Calculations on GaAlP2 in P-4m2 with PET-MAD-S 1.6 (machine-learned potential) yield a mean atomic volume of 20.4 Å3/atom. With r2SCAN+rVV10, we obtain for Ta<sub>2</sub>CoAl<sub>3</sub> in R-3m (+0.5% strain applied along the [11-20] axis) a DOS within ~0.2 eV of E<sub>F</sub> of 0.743 states/eV per atom, an energy relative to the unstrained structure of 0.335 meV atom⁻¹ and a uniaxial stress (tension positive) of 1.469 GPa. Calculations on Ni4N in Pm-3m (+1.2% biaxial strain in the (001) plane) with r²SCAN yield a lowest ω<sub>opt</sub>(Γ) (< 0 if imaginary) of 142.5 cm⁻¹. Calculations on GdIr2Ga2 in I4/mmm (-1% uniaxial strain along [001]) with HSE yield a mean atomic volume of 17.9 Å3/atom. Calculations on Zn<sub>2</sub>GaAl in C2/m (pressurized to 16 GPa) with DFT-LDA yield a lowest ω<sub>opt</sub>(Γ) (< 0 if imaginary) of 92.65 cm⁻¹. Calculations on CuHg2InSe4 in I-4 with DFT-LDA (remark: without LO-TO splitting) yield an ω<sub>max</sub>(Γ) of 220 cm⁻¹. Calculations on RbNaLiAs in R3m with r²SCAN yield a mean atomic volume of 30.5 Å3/atom. With r²SCAN, we obtain for Zr<sub>2</sub>TaRu<sub>6</sub>Al<sub>3</sub> in Cmmm a mean atomic volume of 15.1 Å3/atom. With GGA-PBEsol, we obtain for CoNi3 in R-3m a magnetization M of 0.90 μB/atom. When CoNi3 (Fm-3m) is measured, the saturation moment per atom is 0.9 μB (extrapolated to 0 K and infinite field, magnetic induction). Calculations on Sc<sub>2</sub>GaAl<sub>2</sub>N<sub>5</sub> in R3m with r²SCAN yield a mean atomic volume of 9.7 Å3/atom. Calculations on Zn<sub>2</sub>InGa<sub>3</sub>O<sub>8</sub> in R-3m with GGA-PBEsol yield a mean atomic volume of 10.9 Å3/atom. Calculations on tetragonal BaPbO<sub>3</sub> (biaxially strained by -2% in the (100) plane) with GGA-PBEsol yield an energy relative to the unstrained structure of 8.256 meV atom⁻¹ and a mean in-plane stress (negative in compression) of -4.403 GPa. Calculations on MgYNS in P4/mmm with GGA-PBEsol yield a mean atomic volume of 16.1 Å3/atom. With rVV10, we obtain for K<sub>2</sub>NaTlI<sub>4</sub> in P2/m an E<sub>form</sub> of -1.48 eV/atom. With r2SCAN+D4, we obtain for Hg<sub>2</sub>CdZnTe<sub>4</sub> in I-4 a mean atomic volume of 33.1 Å3/atom. Calculations on Sn4Ge2Si3C3 in P1 with r²SCAN yield a ρ<sub>calc</sub> of 5.191 g cm⁻³, a mean nearest-neighbour (NN) spacing of 2.203 Å, a length of lattice vector a of 6.567 Å, a unit-cell parameter b of 6.579 Å, a c of 6.684 Å and an average nearest-neighbor distance for germanium atoms of 2.068 Å.